r2SCAN gives Y₇PS₅ (space group C2/m, no. 12) a formation energy of -2.01 eV/atom.
r2SCAN gives GaPtScGe (space group Cmc2₁, no. 36) a formation energy of -0.84 eV/atom.
r2SCAN+rVV10 predicts that PaNa₃Ge₂Se₆ (space group C2/m, no. 12) has a formation energy of -1.08 eV/atom.
r2SCAN predicts that GdCuSi2 (space group Cmcm) has a formation energy of -0.62 eV/atom.
r2SCAN predicts that Na2RhH5 (space group Pnma) has a formation energy of -0.36 eV/atom.
r2SCAN predicts that AlAgY (space group Imm2, no. 44) has a formation energy of -0.47 eV/atom.
r2SCAN+U+rVV10 predicts that MoRb₂OCl₅ (space group I4mm, no. 107) has a formation energy of -1.78 eV/atom.
r2SCAN gives Ga₂Sc₅ (space group Ibam, no. 72) a formation energy of -0.40 eV/atom.
r2SCAN predicts that Eu₂B₅O₉(OH)·H₂O (space group P1, no. 1) has a formation energy of -2.48 eV/atom.
r2SCAN predicts that Co₅Hf (space group F-43m, no. 216) has a formation energy of -0.12 eV/atom.
r2SCAN+U gives NiRhCm₂O₆ (space group P2₁/c, no. 14) a formation energy of -2.40 eV/atom.
r2SCAN predicts that Cu₃Ga₂Se₆O₁₈ (space group P2₁/c, no. 14) has a formation energy of -1.02 eV/atom.